First-principles data

luzonite-type Ga0.75Al0.25As, H(i), alloy with an ordered atomic arrangement / HSE / shortest H–As bond length, q = +1 1.52 Å / shortest H–Al bond length, q = -1 1.72 Å